DFT results

With CCSD(T)//ωB97X-D3(BJ), we obtain for the electron-induced loss of a singly charged bromine cation from gas-phase CHBrI leaving neutral CHI and 2 free electrons (remark: not checked against measurements; a ground state's spin is unsure; spin-contaminated) a 0 K thermochemical threshold energy of 14.67 eV.
Calculations on the gas-phase ion-pair formation e⁻ + PdCl2(PMe3) → PdCl2⁻ + PMe3⁺ + e⁻ with r²SCAN-D4//ωB97X-D3(BJ) (remark: not checked against measurements) yield a 0 K thermochemical threshold energy of 6.94 eV.
With r²SCAN-D4//ωB97X-D3(BJ), we obtain for dissociative electron ionisation of isolated MnBr(CO)4 (products: MnBr(CO)3, CO⁺, 2 e⁻) (remark: not checked against measurements) a 0 K thermochemical threshold energy of 15.05 eV.
Calculations on e + AlF3(C2H4) → F + AlF2(C2H4)+ + 2e (dissociative ionization, gas phase) with CCSD(T)//ωB97X-D3(BJ) (remark: not checked against measurements) yield a 0 K thermochemical threshold energy of 13.70 eV.
Calculations on the gas-phase dissociative ionization e⁻ + ZrCl3(NC4H8) → ZrCl2(NC4H8) + Cl⁺ + 2 e⁻ (ligand: pyrrolidino) with B2GP-PLYP-D3(BJ)//ωB97X-D3(BJ) (remark: not checked against measurements) yield a 0 K thermochemical threshold energy of 17.97 eV.
Calculations on the gas-phase dissociative ionization e⁻ + Sn(acac) → Sn⁺ + acac + 2 e⁻ (acac: acetylacetonato) with B2GP-PLYP-D3(BJ)//ωB97X-D3(BJ) (remark: not checked against measurements) yield a 0 K thermochemical threshold energy of 10.78 eV.
With r²SCAN-D4//ωB97X-D3(BJ), we obtain for the gas-phase dissociative electron attachment e⁻ + Pd(allyl)H → Pd(allyl) + H⁻ (remark: not checked against measurements) a 0 K thermochemical threshold energy of 2.18 eV.
With PBE0-D3(BJ)//ωB97X-D3(BJ), we obtain for the gas-phase dissociative ionization e⁻ + AlCl2(OSiMe3) → AlCl(OSiMe3)⁺ (rearranged) + Cl + 2 e⁻ (remark: not checked against measurements) a 0 K thermochemical threshold energy of 11.64 eV.
Calculations on the gas-phase ion-pair formation e⁻ + SiF3(OMe) → SiF3⁻ + OCH3⁺ (rearranged) + e⁻ with B2GP-PLYP-D3(BJ)//ωB97X-D3(BJ) (remark: not checked against measurements) yield a 0 K thermochemical threshold energy of 10.24 eV.
Calculations on the gas-phase dissociative electron attachment e⁻ + RhBr(CO) → Rh(CO) + Br⁻ with ωB97M-V//ωB97X-D3(BJ) (remark: not checked against measurements) yield a 0 K thermochemical threshold energy of -0.54 eV.
With r²SCAN-D4//ωB97X-D3(BJ), we obtain for the gas-phase dissociative electron attachment e⁻ + Cu(acac)(CNMe) → Cu(CNMe) + acac⁻ (CNMe: methyl isocyanide, acac: acetylacetonato) (remark: not checked against measurements) a 0 K thermochemical threshold energy of 1.83 eV.
Calculations on the gas-phase ion-pair formation e⁻ + Al(OH)3 → Al(OH)2⁺ + OH⁻ + e⁻ with B2GP-PLYP-D3(BJ)//ωB97X-D3(BJ) (remark: not checked against measurements; a structure keeps a stray imaginary mode) yield a 0 K thermochemical threshold energy of 10.98 eV.